DFT results

compound  case  method  result
tetragonal (P42/nmc) HfO2 with Er on 6.25% of the cation sites and compensating vacancies on 1.56% of the O sites  clamped to the polar phase's (001) plane at -2% biaxial strain, in its own lowest orientation, one quasi-random Hf30Er2O63 cell  r2SCAN+rVV10  cell volume normalized per cation site 32.38 Å3; average in-plane normal stress, (σ1 + σ2)/2, tension positive -7.7 GPa
wurtzite AlN with Zn on 12.5% of the cation sites and Ti on 12.5% of the cation sites  stress-free, one quasi-random Al36Zn6Ti6N48 cell, uniform polarization reversal through the layered hexagonal structure  r2SCAN+rVV10  transition-state cell volume normalized per cation site 20.37 Å3; c/a ratio at the transition state 1.297; calculated band gap Eg (at the transition state) 0.76 eV